When the reaction CH3CH2I* → CH2CH2I* + H* on Ru(0001) precovered with 2.9 CH2CHCH2 per nm² (1.02 nm² cell) is calculated with r2SCAN+rVV10//rev-vdW-DF2 (remark: the same calculation in rev-vdW-DF2 missed its lab check on clean surfaces' barriers; the clean surface's value is doubtful), the transition-state energy relative to that on the clean surface, both referenced to the gas phase is 1.08 eV.